Computed values

Calculations on a Cl atom (bonded to 3 Co of the surface) of reacted SiHCl3 (split into Cl2Si (on Co), H (on Co) and Cl (on Co)) on pristine Co(0001) (adsorbate coverage of 1.19 per nm²) with r2SCAN+rVV10 (remark: other products may be lower) yield a smallest r(Cl–Co) to a substrate atom of 2.28 Å, a longest Cl–Co(surf) bond length of 2.40 Å and a height z (z = 0 at the top heavy atom of the adsorbate-free surface) of 1.9 Å.